Computed values

titanium disilicide (Cmcm), Sn replacing Ti, chemical-potential range limited by precipitation of the pure elements or by vacancies forming spontaneously, without other compounds as competing phases; DFT (r2SCAN) (remark: not checked against measurements); Sn impurity formation energy in the Ti-rich limit, referenced to bulk Sn: 6.25 eV; Sn impurity formation energy in the Si-rich limit, referenced to bulk Sn: 4.83 eV